{"compound": "the aqueous cleavage of the Si-Si bond of SiH(OH)2-SiH3 (a cluster model of silicon) by acid hydrolysis with H3O⁺", "system": "3 further explicit waters, etchant at 1 mol/L, direct path with no adduct", "method": "ωB97M-V/C-PCM//B3LYP-D4", "remark": "this method missed its lab check; probably too high, as the hydronium must stay beside the bond", "reactant-complex free energy at 25 °C, referenced to the free reactants [kJ/mol]": 30.1, "free energy of activation (ΔG‡) measured from the separate reactants for Si-Si bond rupture accompanied by Si-O bond formation and 3 hydrogen transfers at 25 °C [kJ/mol]": 160.1, "ΔG of the product complex vs. separated reactants (25 °C) [kJ/mol]": -69.7}
{"compound": "amorphous ternary oxide containing gallium and zinc in a mole ratio of 2 to 1", "system": "O atom (bonded to 2 Ga and 1 Zn at 1.84 to 2.07 Å), pristine structure from quench run 8", "method": "HSE06 on r2SCAN geometries", "remark": "such values missed their lab check; a learned potential made the glass; the sign means little, as η is near 1", "¹⁷O quadrupolar coupling constant C_Q [MHz]": -5.10}
{"compound": "fluorinated m-HfO2(-111) at a coverage of 18.3 F atoms nm⁻²", "system": "surface Hf atom (bonded to 4 F and O, and to 2 O of the adsorbate; 0.3 Å above the adsorbate-free surface's top heavy atom) beside intact adsorbed Si(OEt)4, adsorbate coverage of 0.76 per nm²", "method": "r2SCAN on r2SCAN+rVV10 geometries", "remark": "the surface is metastable, as it has a lower form; a bond of the surface opens", "Bader atomic charge q(Hf) in the electronic ground state [e]": 2.76, "q_Bader(Hf) with the core hole (hole charge included) [e]": 2.97}
{"compound": "Ta2N (tantalum heminitride)", "space_group": "P-31m", "system": "boron hopping between interstitial positions, B on the N site with that atom kicked out in the ground state, along the fastest diffusion direction, in the (001) plane", "method": "r2SCAN + harmonic transition-state theory", "remark": "not checked against measurements; the lowest interstitial has a host atom off its site, which may take a high barrier to reach; in the undisturbed crystal it would dissolve less, bind to vacancies more strongly and perhaps move faster; reaching this path from the most stable site may cost more", "log₁₀ D (D in m²/s) at 100 °C": -47.1, "log₁₀ D (D in m²/s) at 400 °C": -29.1, "log₁₀ D (D in m²/s) at 800 °C": -20.8, "Arrhenius activation energy Ea of diffusion at 400 °C [eV]": 2.98, "log10 D0 (D0 in m²/s, T = 400 °C)": -6.8}
{"compound": "orthorhombic antipolar ZrO2 (space group No. 61, Pbca) containing scandium on 3.12% and vanadium on 3.12% of its cation sites", "system": "stress-free, Zr30ScVO64 SQS supercell, one configuration", "method": "DFT-r2SCAN", "remark": "not checked against measurements", "total energy relative to the ferroelectric orthorhombic phase (Pca21) [meV per formula unit]": 1.9}
{"compound": "GaN (11-20) surface, otherwise clean", "system": "reaction H2(g) + C2H5* → H* + C2H6(g) (exchange with a surface group; the molecule's H atom bonds to the surface group's C atom, and the rest of the molecule stays on the surface) at a surface Ga atom, neighbouring N atom carrying H, lateral cell area 1.14 nm²", "method": "RPBE//r2SCAN+rVV10", "remark": "not checked against measurements", "E_rxn (separated products vs. separated reactants) [eV]": -0.14, "reaction energy for the lowest-energy site found, between separated reactants and separated products [eV]": -0.66, "energy of reaction from isolated reactants to adsorbed products, before any product desorbs [eV]": 0.07}
{"compound": "zircon-type hafnium(IV) silicate", "system": "boron–titanium defect pair (B_{Si}–Ti_{Hf}), charge 0, spin 1/2, about Cs symmetry, nucleus: Si with 4 O at 1.61 to 1.63 Å, 3.87 Å from the atom with the most spin", "method": "PBEsol on HSE06 geometries", "remark": "a lower, rearranged state exists", "Voronoi atomic spin population ρ [electrons]": 0.000}
{"compound": "amorphous Si40O40N18C10H14 cell representing SiOCN with 11 at.% H", "system": "reaction Si-O + CH3OH → Si-OCH3 + H-O of one molecule with one Si-O bond, for one 1.63 Å Si–O bond chosen for its low-energy transition state, attacked Si coordinated by 4 O, leaving O by 2 Si, Si–O–Si angle 144°", "method": "PBE0-D3(BJ) on r2SCAN+rVV10 geometries", "remark": "the glass is a bond-switching model", "theoretical Γ-point band gap of the cell before the molecule is introduced [eV]": 6.46, "theoretical Γ-point band gap of the supercell in the pre-reaction complex [eV]": 6.43, "theoretical Γ-point band gap of the cell at the transition state [eV]": 6.41, "theoretical Eg(Γ) of the product cell [eV]": 6.45}